Simulation summary

Calculations on a (1 0 0)-oriented surface of Fe$_{2}$NiW (I-4m2, No. 119) (5.4 Å film) with r2SCAN yield a mean distance to the nearest neighbour of 2.492 Å, a distance between the film's outermost nuclei of 3.837 Å and a shortest distance between two atoms of 2.428 Å.

With r2SCAN, we obtain for Li$_{Au}$ in AuSr$_{2}$Zn$_{5}$ (P2$_{1}$/m, No. 11) (1 in 4) a density of states within about 0.4 eV of the Fermi level of 0.502 states/eV per atom.

Calculations on AgIr$_{2}$Mg$_{3}$ (P4/mmm, No. 123) with PET-OMat-S (machine-learned potential) yield a shear modulus (Hill average) of 54.09 GPa, a Young's modulus (Hill average) of 137.8 GPa, an elastic constant C11 of 155.4 GPa, an elastic constant C12 of 82.72 GPa, an elastic constant C13 of 76.85 GPa and an elastic constant C33 of 135.4 GPa.

With PET-OMat-S (machine-learned potential), we obtain for AuNi$_{8}$PdSn$_{2}$ (P-1, No. 2) a volume of 13.2 Å³ per atom.

Calculations on Rb$_{Ba}$ (7-fold site) in orthorhombic dibarium silicate (1 in 8) with PBEsol yield a net spin moment of the cell of 0.998 μB and a largest spin moment on one atom of 0.144 μB.

With PET-MAD-S 1.6+D3(BJ) (machine-learned potential), we obtain for Cl$_{6}$CsMgTl (P312, No. 149) a shear modulus (Hill average) of 8.31 GPa, a Young's modulus (Hill average) of 21.79 GPa, an elastic constant C11 of 35.30 GPa, an elastic constant C12 of 15.68 GPa, an elastic constant C13 of 12.86 GPa and an elastic constant C33 of 23.66 GPa.

With DD-r2SCANH, we obtain for AgCsRbSb (P2$_{1}$/m, No. 11) a theoretical widest gap near the Fermi level of 2.146 eV and a theoretical gap between filled and empty levels of 2.146 eV.

With HSE06, we obtain for Si$_{Ga}$ in Al$_{5}$GaN$_{3}$P$_{3}$ (P3m1, No. 156) (1 in 4) a theoretical gap between filled and empty levels of 0.000 eV.

Calculations on MnZn$_{5}$Zr$_{6}$ (Immm, No. 71) with optPBE-vdW (remark: doubtful: it includes the strain energy of another functional's geometry) yield a formation energy of -0.26 eV per atom.

With r2SCAN, we obtain for Ag$_{Cu}$ in Cu$_{2}$MgPd$_{9}$ (P4/mmm, No. 123) (1 in 8) a substitution energy of 0.18 eV.

Calculations on Hf substituting for Sc in Sc6Si2C (Fm-3m) (1 in 24) with r2SCAN yield a density of states within about 0.4 eV of the Fermi level of 0.876 states/eV per atom.

Calculations on the (101) surface of alpha-CuAlBr4 (P-42c) (15.0 Å film) with PBEsol yield an electron affinity of 3.32 eV.

Calculations on neutral O$_{i}$ in CaTa$_{2}$O$_{6}$ (calcium metatantalate) (C2/m, No. 12) (36-atom cell) with PBEsol yield a theoretical widest gap near the Fermi level of 3.403 eV and a theoretical gap between filled and empty levels of 3.403 eV. When undoped CaTa2O6 (phase not stated) is measured, the band gap is 4.0 eV.

Calculations on a (11-20)-oriented surface of BaF$_{6}$V$_{2}$ (P-31m, No. 162) (8.3 Å film) with HISS (remark: not the ground state) yield an electron affinity of 1.64 eV.

Calculations on Sn4GeSe5 (I4) with LDA (remark: doubtful: it includes the strain energy of another functional's geometry) yield a formation energy of -0.38 eV per atom.

With r2SCAN, we obtain for neutral V$_{Fe}$ (site 3 of 3) in Fe$_{5}$Pt$_{3}$ (Cmmm, No. 65) (32-atom cell, Pt-rich) a formation energy of 1.13 eV.

Calculations on a neutral Cu-on-Zr antisite in Zr2Cu2GeSiSb2 (P-4m2) (32-atom cell) with r2SCAN yield a density of states within about 0.4 eV of the Fermi level of 0.296 states/eV per atom.

With RS-DDH, we obtain for Pb$_{Ni}$ in 2H-barium nickel trioxide (P6$_{3}$/mmc, No. 194) (1 in 6) a theoretical widest gap near the Fermi level of 3.487 eV and a theoretical gap between filled and empty levels of 3.487 eV.

Calculations on As$_{Se}$ in AgK$_{2}$Se$_{4}$V (Fddd, No. 70) (1 in 16) with HSE06 yield a mean distance from the doped site to its 2 nearest neighbours of 2.440 Å and a change in volume per atom of 0.578 %.

With HSE06, we obtain for Mo$_{13}$Nb$_{3}$ (Pm-3m, No. 221) a density of states within about 0.4 eV of the Fermi level of 0.387 states/eV per atom.

With PET-OMat-S (machine-learned potential), we obtain for C$_{6}$IrN$_{2}$P$_{4}$RhSr$_{6}$ (Pm, No. 6) a shear modulus (Hill average) of 15.64 GPa, a Young's modulus (Hill average) of 40.19 GPa, a highest zone-centre vibration of the computed cell of 1765 cm⁻¹, an energy of mixing from Sr3IrC3P2N and Sr3RhC3P2N in the Pm structure of -7.547 meV/atom, a Poisson's ratio (Hill average) of 0.285 and a longitudinal speed of sound in a polycrystal of 3.626 km/s.

Calculations on O$_{4}$TaV (I-4m2, No. 119) with SOGGA yield a density of states within about 0.4 eV of the Fermi level of 0.477 states/eV per atom, a spin polarisation near the Fermi level of 91.65 % and a largest spin moment on one atom of 1.783 μB.

With HSE06, we obtain for the (110) surface of LaYCu2 (Fm-3m) (5.0 Å film) a theoretical band gap of 0.00 eV.

Calculations on a (1 1 0)-oriented surface of CsCl-type CaHg (Pm-3m, No. 221) (13.1 Å film) with rev-vdW-DF2 yield a surface energy of 0.70 J/m².